| crystal | symmetry | system | method | remark | result |
|---|---|---|---|---|---|
| BSe | - | sheet, two layers, turned 180°, Se over Se | HSE06+D3 | - | lattice constant a 3.218 Å; mean distance to the nearest neighbour 1.894 Å; height between the outermost atoms 11.28 Å; spacing of the two layers' centres 7.715 Å |
| LuScSe4 | P4/nmm | 2 + 2 superlattice | r²SCAN | - | formation energy -1.54 eV/atom |
| monoclinic PNBrCl | Cm, #8 | 1/1 superlattice | HSE06+D3 | - | mean distance from Cl to its nearest neighbour 1.996 Å; mean distance from Br to its nearest neighbour 2.181 Å |
| rhombohedral Mg2ScN | R-3m, #166 | - | OFR2 | doubtful: it includes the strain energy of another functional's geometry | formation energy -0.38 eV/atom |
| Ba2PtCuBi2 | P-6m2 | - | r²SCAN | - | formation energy -0.79 eV/atom |
| AuSn2 | Fm-3m | - | vdW-DF3-opt2 | - | density of states within about 0.4 eV of the Fermi level 0.519 states/eV per atom |
| trigonal Ni6SnSb | P-3m1, #164 | 2/2 superlattice | PBEsol+DMFT | - | largest lasting moment of a d shell in the paramagnet 0.088 μB; largest instantaneous moment of a d shell 0.982 μB; mass enhancement of the quasiparticles 1.500 |
| orthorhombic TlKS | Pnma, #62 | - | GGA-PBEsol | - | hole mass (harmonic mean over directions) 2.342 m_e |